DFT results

compound	symmetry	case	functional	remark	formation energy [eV atom⁻¹]
Fe2 Ge1 Ni9	P4/mmm	-	optB88-vdW	doubtful: it includes the strain energy of another functional's geometry	-0.12
Co1 Ge2 Pt2 Ru1	P-6m2	-	DFT (r2SCAN)	-	-0.05
Pt1 Si1 Ta1	F-43m	-	RPA@r2SCAN	-	-0.28
Mn3 Sb2 V3	R32	-	DFT-PBEsol	-	-0.10
Pb4Sn2Se5Te	P3m1	-	DFT-PBEsol	-	-0.47
ordered In1.25Ga0.25Al0.5NAs	Pm	-	PET-MAD-S 1.6 (machine-learned potential)	-	-0.26
Cd1 Hg4 Pb1 Se2 Te4	C2	-	MACE-MPA-0+D3(BJ) (machine-learned potential)	doubtful: it relaxed to a cell whose proportions differ from the given one's by over 8%	-0.18
Br6 Cd1 Ta2	C2/m	-	vdW-DF-cx	doubtful: it includes the strain energy of another functional's geometry	-0.99
Mg5 Se4 Sn1 Te2	Pmm2	-	DFT (r2SCAN)	-	-0.85
ordered Ga0.5Al0.5Sb0.625As0.375	P3m1	-	DFT-PBEsol	-	-0.18
NbV4Co5	P4/mmm	-	PET-OMat-S (machine-learned potential)	-	-0.10
Ge2 S3 Sn1	P-3m1	-	DFT (r2SCAN)	-	-0.22
LaO2	Fm-3m	-	RPA@r2SCAN	doubtful: a missing or small moment may come from starting with too little spin, or none	-2.76
Zn3HgSe4	Fmm2	Amm2 order	hybrid DFT (HSE06)	-	-0.72
Ac1 Fe1 H6 Li1	P3m1	-	DFT (r2SCAN)	-	-0.44
Cu3 Mo1 Ni3 Ru1	Aem2	-	vdW-DF	doubtful: it includes the strain energy of another functional's geometry	0.19
C14H18Cu2Cl4N2	C2/m	-	r2SCAN+D3(BJ)	-	-0.20
Mn1 Pd6 Ta1	P4/mmm	-	DFT (r2SCAN)	-	-0.49
Cs2Na3Br5	C2/m	-	DFT (r2SCAN)	-	-1.97
TiMo4Al	C2/m	-	PET-OMat-S (machine-learned potential)	-	-0.15
WRu5Si4	P4/mmm	-	SevenNet-0 (machine-learned potential)	-	-0.47
Hf2 Se6 Te1	P-31m	-	r2SCAN+D3(BJ)	-	-1.03
In1 Ti5	Cmmm	-	WC	doubtful: it includes the strain energy of another functional's geometry	-0.11
In1 Pt2 Sc3	P4/mmm	-	PET-OMat-S (machine-learned potential)	-	-0.97